Calculated properties

Task: estimate the r²SCAN result for MgZnSiO<sub>4</sub> [R3, rhombohedral].
Answer: net magnetic moment μ 0.00 Bohr magnetons per atom

Q: What does r²SCAN+rVV10 give for the rubidium scandium oxide RbScO<sub>2</sub> [P6<sub>3</sub>/mmc, hexagonal]?
A: The net magnetic moment μ is 0.00 Bohr magnetons per atom.

Q: What does r²SCAN give for the potassium platinum sulfide K<sub>4</sub>Pt<sub>3</sub>S<sub>5</sub> [P6<sub>3</sub>/mcm, hexagonal]?
A: The net magnetic moment μ is 0.00 Bohr magnetons per atom.

Q: What does r²SCAN give for Li<sub>2</sub>ZnSeS [R3m, rhombohedral]?
A: The net magnetic moment μ is 0.00 Bohr magnetons per atom.